DFT results

| Compound | Space group | System | Functional | Remark | Result | measured |
|---|---|---|---|---|---|---|
| Nb5Ta | P-62m | on the lattice of Hf5Ta | r2SCAN-L | - | DOS within ~0.2 eV of EF 1.829 states/eV per atom | - |
| CuInSn6 | R-3 | - | BEEF-vdW | - | DOS within ~0.2 eV of EF 0.498 states/eV per atom | - |
| CrFe3Te4 | P-43m | -3% biaxial strain in the (001) plane | v2-sregTM | doubtful: the cells may be in different spin or electronic states, so their differences needn't come from the stated change | DOS within ~0.2 eV of EF 0.576 states/eV per atom; spin polarisation in the vicinity of the Fermi level -29.62 %; largest atomic spin magnetic moment 2.342 μ_B | - |
| Y3P2 | R-3m | - | OFR2 | - | DOS within ~0.2 eV of EF 0.727 states/eV per atom | - |
| Hf3Pd2Al3 | P-62m | -3% uniaxial strain along [1-100], other dimensions held | r2SCAN-L | - | DOS within ~0.2 eV of EF 0.542 states/eV per atom; strain energy 10.98 meV atom⁻¹; axial stress under uniaxial loading (tensile positive) -6.132 GPa | - |
| PdAu2AgIn2 | R3m | - | r2SCAN meta-GGA | - | DOS within ~0.2 eV of EF 0.369 states/eV per atom | - |
| NbV2Si6 | C222 | - | DFT (PBEsol) | - | DOS within ~0.2 eV of EF 0.517 states/eV per atom | - |
| AlB2-type ZrB2 | - | -2% uniaxial strain along [0001] | HSE06 hybrid DFT | - | DOS within ~0.2 eV of EF 0.084 states/eV per atom; strain energy 5.581 meV atom⁻¹; axial stress under uniaxial loading (tensile positive) -8.912 GPa | - |
| Ni5In2Sn | I4/mmm | - | TASK | - | DOS within ~0.2 eV of EF 0.562 states/eV per atom | - |
| Ta2PdSi2 | P4/mbm | - | revTPSS | - | DOS within ~0.2 eV of EF 0.496 states/eV per atom | - |
| Ca3RhCu | P2_1/m | - | AM05 | doubtful | DOS within ~0.2 eV of EF 0.361 states/eV per atom | - |
| GaSb3P3As | Pm | - | r2SCAN meta-GGA | doubtful: it relaxed to a cell whose proportions differ from the given one's by over 8% | DOS within ~0.2 eV of EF 0.145 states/eV per atom | - |
| Ta3Ru3AgAl | Pmm2 | on the lattice of Mo3Ru3AgAl | r2SCAN meta-GGA | - | DOS within ~0.2 eV of EF 0.657 states/eV per atom; GH 99.28 GPa; VRH-averaged elastic modulus E 266.4 GPa; Poisson's ratio νH in the Hill approximation 0.342; isotropic aggregate VP 5.493 km/s; shear sound speed (polycrystalline) 2.694 km/s | - |
| Sc5SiS4 | I4/m | - | HSE06 hybrid DFT | - | DOS within ~0.2 eV of EF 0.350 states/eV per atom | - |
| Co3Pd | P-6m2 | spins ferromagnetic | DFT-LDA | - | DOS within ~0.2 eV of EF 1.012 states/eV per atom; mean Fermi speed 2.987 10⁵ m/s; spin polarisation in the vicinity of the Fermi level -64.64 %; largest atomic spin magnetic moment 1.710 μ_B | - |
| Cr4Ru | I4/m | -3% biaxial strain in the (100) plane | r2SCAN meta-GGA | - | DOS within ~0.2 eV of EF 1.038 states/eV per atom; strain energy 32.21 meV atom⁻¹; avg. in-plane stress (+ = tension) -15.28 GPa | - |
| TiNiCu2 | P4/nmm | - | r2SCAN meta-GGA | - | DOS within ~0.2 eV of EF 0.453 states/eV per atom | - |
| MnCo4Fe4 | I4/mmm | - | DFT (PBEsol) | doubtful | DOS within ~0.2 eV of EF 1.426 states/eV per atom; spin polarisation in the vicinity of the Fermi level -11.04 %; GH 150.5 GPa; VRH-averaged elastic modulus E 350.1 GPa; elastic stiffness constant C11 415.2 GPa; elastic stiffness constant C12 0.35 GPa | - |
| PbGe3 | I-42d | - | r2SCAN meta-GGA | - | DOS within ~0.2 eV of EF 0.056 states/eV per atom | - |
| ZnPbTi4N2 | P-6m2 | -0.8% biaxial strain in the (0001) plane | DFT (PBEsol) | - | DOS within ~0.2 eV of EF 0.589 states/eV per atom; strain energy 0.999 meV atom⁻¹; avg. in-plane stress (+ = tension) -1.619 GPa | - |
| Mg5Zr4 | I4/mmm | +1% biaxial strain in the (110) plane | HSE06 hybrid DFT | - | DOS within ~0.2 eV of EF 0.461 states/eV per atom; strain energy 1.290 meV atom⁻¹; avg. in-plane stress (+ = tension) 0.906 GPa | - |
| MnAl | Pm-3m | +0.75% uniaxial strain along [111] | DFT-LDA | - | DOS within ~0.2 eV of EF 1.115 states/eV per atom; mean Fermi speed 2.657 10⁵ m/s; spin polarisation in the vicinity of the Fermi level -82.23 %; largest atomic spin magnetic moment 1.727 μ_B; strain energy 0.585 meV atom⁻¹; axial stress under uniaxial loading (tensile positive) 2.138 GPa | unstrained MnAl (τ, P4/mmm): ordered moment = 1.94 μB (for Mn) |
| HfGe | Immm | on the lattice of TaGe | r2SCAN meta-GGA | - | DOS within ~0.2 eV of EF 0.809 states/eV per atom; mean Fermi speed 4.179 10⁵ m/s | - |
| Nb2Co3Al3 | P4mm | +2.25% uniaxial strain along [110], other dimensions held | v2-sregTM | - | DOS within ~0.2 eV of EF 0.715 states/eV per atom | - |
| ZrW2C2 | Immm | - | DFT (PBEsol) | - | DOS within ~0.2 eV of EF 0.500 states/eV per atom; GH 122.5 GPa; VRH-averaged elastic modulus E 310.0 GPa; Poisson's ratio νH in the Hill approximation 0.265; isotropic aggregate VP 5.600 km/s; shear sound speed (polycrystalline) 3.165 km/s | - |
| Mo8Ni | I4/mmm | - | optB88-vdW | - | DOS within ~0.2 eV of EF 1.099 states/eV per atom | - |
| Zn6Sn | R-3m | on the lattice of Ag6Sn | optB88-vdW | - | DOS within ~0.2 eV of EF 0.375 states/eV per atom | - |
| PbAs | P-3m1 | - | vdW-DF-cx | - | DOS within ~0.2 eV of EF 0.307 states/eV per atom; mean Fermi speed 6.614 10⁵ m/s | - |
| VAu | R-3m | - | PBEsol+SOC | doubtful | DOS within ~0.2 eV of EF 1.216 states/eV per atom | - |
| AgZn5 | Cmmm | - | PBEsol+D3(BJ) | - | DOS within ~0.2 eV of EF 0.293 states/eV per atom | - |
| YIrGe2 | Cmcm | at 6 GPa | r2SCAN meta-GGA | - | DOS within ~0.2 eV of EF 0.383 states/eV per atom | - |
| Hf2NbMo3 | R-3m | - | MVS | - | DOS within ~0.2 eV of EF 0.521 states/eV per atom | - |